Calculations on YNaCs2Cl6 in P4/mmm (P4/mmm order with 67% unlike pairs) with HSEsol yield a calculated band-gap energy of 5.20 eV. With optB88-vdW, we obtain for Zr2SrBaO6 in P4/mmm (+1% biaxial strain in the (001) plane) a calculated band-gap energy of 3.15 eV. With DFT-PBEsol, we obtain for SiSn in I-4m2 (at 6 GPa) a calculated band-gap energy of 0.00 eV. Calculations on SnSiS4 in C2 with HSE06@PBE yield a calculated band-gap energy of 2.68 eV. Calculations on Zn3Sc2Sb4 in P-43m (at 1 GPa) with DFT-HSE06 yield a calculated band-gap energy of 1.15 eV. With DFT-PBEsol, we obtain for TiAlPbLaO6 in P42/mmc (-1% biaxial strain in the (001) plane) a calculated band-gap energy of 2.13 eV. Calculations on TiSiN2O in Cc with HSE06+D3(BJ) yield a calculated band-gap energy of 3.81 eV. Calculations on AlGa2In2P5 in R3m with r²SCAN+rVV10 yield a calculated band-gap energy of 1.16 eV. Calculations on InAlSc8N10 in P4/m (+4.5% shear strain between [110] and [001]) with DFT-PBE yield a calculated band-gap energy of 0.48 eV. Calculations on BaPd2PSb in P4mm (on the lattice of BaPd2PAs) with rVV10 yield a calculated band-gap energy of 0.00 eV. Calculations on MnVAsBi in P3m1 (on the lattice of MnVAsSb) with DFT-PBEsol yield a calculated band-gap energy of 0.00 eV. Calculations on ZnPbSSe in Pmm2 with WC yield a calculated band-gap energy of 0.48 eV.